Q: What does DFT (r2SCAN) give for a (102)-oriented surface of α-cristobalite germanium(IV) oxide (P4₁2₁2)?
A: The surface energy is 1.1 J/m².